Computed values

* Sn2IF3 in Cmcm, (100) surface, ending in half a plane of Sn2IF3 over Sn2IF3: r2SCAN vertical relaxation of surface iodine (negative towards the centre of the slab) 0.10 Å, vertical relaxation of surface fluorine (negative towards the centre of the slab) 0.03 Å, vertical relaxation of surface tin (negative towards the centre of the slab) -0.27 Å
* Nb5Mn4P4 in I4/m, (121) surface, ending in Mn over P and Mn: r2SCAN E<sub>surf</sub> 2.07 J/m2
* ZrTe in P-6m2, neutral Zr vacancy, Zr-rich: r2SCAN ΔE<sub>f</sub> without atomic relaxation 2.08 eV, variation of the total magnetic moment 0.0 Bohr magnetons
* BaZn<sub>2</sub>O<sub>3</sub> in Immm, No. 71, K incorporated on the Ba sublattice: r²SCAN with HSE06 band edges (remark: further charges may be stable) (−/0) thermodynamic transition level above the valence band edge 0.20 eV, (−/0) thermodynamic transition level below the conduction band edge 2.95 eV
* Ba<sub>2</sub>CaWO<sub>6</sub>(001) slab in I4/m, No. 87, terminated by a half layer of Ba, with O beneath: r2SCAN vertical relaxation of surface barium (negative towards the centre of the slab) -0.42 Å
* BaZrO3 in R-3c, interstitial O: r²SCAN with HSE06 band edges (remark: further charges may be stable) ZPL for capture of a valence-band hole (initial charge state -2) 2.40 eV, d<sub>FC</sub> (hole capture, initial charge state -2) 1.35 eV, photoluminescence peak energy for radiative recombination of a valence-band hole with the defect in charge state -2 1.05 eV, spectral width of the emission at T = 300 K (h⁺ capture, initial q = -2) 0.68 eV
* SrLa2S2F4 in I4/mmm, S on F's site: r²SCAN with HSE06 band edges unpaired electron number in the q = +1 state 0.00, unpaired electron number in the q = 0 state 1, unpaired electron number in the q = -1 state 0.00
* MgHgCd<sub>2</sub>S<sub>4</sub> in I-42m, No. 121, Eu incorporated on the Hg sublattice, in the growth that favours it most: r²SCAN+rVV10 with HSE06 band edges ΔH<sub>f</sub> (E<sub>F</sub> = E<sub>VBM</sub> + E<sub>g</sub>/2) 1.05 eV